crystal & space group & system & theory & remark & result \\
\hline
low-cristobalite SiO$_2$ (101) facet terminated by single silanols at 4.9/nm² & - & W atom (in Cl3HOW; bonded to O and 3 Cl, and to 2 O of the surface) of the adsorbed product of the step O-WCl4* + H2O → O-WCl3(OH)* + HCl (earlier: WCl5 binds at O-H and loses Cl as HCl), coverage 0.61 × 10¹⁴ cm⁻² & r2SCAN+rVV10 & the product may have lower forms & d_W-O 1.85 Å; smallest bond length d(W–Cl) 2.26 Å; length of the longest tungsten–chlorine bond 2.43 Å; minimum adsorbate–substrate bond length d(W–O) 1.87 Å; length of the longest bond from tungsten to surface oxygen 2.30 Å; height above the topmost non-hydrogen atom of the adsorbate-free surface 1.2 Å \\
monoclinic ZrO2 & P21/c & Ru on Zr's site, net spin 1 μB at charge -3 and 0 μB at charge -4, in a metastable form at charge -4 & r²SCAN & one charge is never the lowest (negative U); it has rearranged away from the named sites; such values missed their lab check & ΔE$_{rel}$ at q = -3, initial geometry q = -4 0.90 eV; Huang-Rhys parameter for charge state -3, from the relaxed geometry of charge state -4 38; accepting-mode phonon energy ħΩ for charge state -3, along the -3/-4 configuration coordinate 18 meV; ΔE$_{rel}$ at q = -4, initial geometry q = -3 0.86 eV; Huang-Rhys parameter for charge state -4, from the relaxed geometry of charge state -3 30; accepting-mode phonon energy ħΩ for charge state -4, along the -3/-4 configuration coordinate 22 meV \\
beta-silicon nitride & - & (B$_{Si}$ + V$_{N}$) complex, charge 0, Cs symmetry, local vibrational mode: the only one, mainly a stretch of N-B & r²SCAN & may lie within the host's longitudinal optical band & kinetic energy distribution (KED) fraction for the B atom in the defect 0.50; modal KE fraction (N neighbour, 1.47 Å from defect B) 0.27; fraction of the mode's kinetic energy on an N atom 1.50 Å from the defect's B (larger fraction of 2 such atoms) 0.03; fractional contribution to the mode's kinetic energy from the smaller contributor of 2 nitrogen atoms 1.50 Å from the defect's boron 0.02; angle between the c axis and the displacement of the defect B atom 88 deg \\
CH$_2$CCHCCH on the Al/Co-terminated (110) surface of CoAl & - & - & detailed balance with unit sticking on rev-vdW-DF2 & this method missed its lab check on binding energies & log10 of the desorption rate constant in s⁻¹ at 200 °C -26.8; log10 of the desorption rate constant in s⁻¹ at 300 °C -18.7; log10 of the desorption rate constant in s⁻¹ at 400 °C -13.0 \\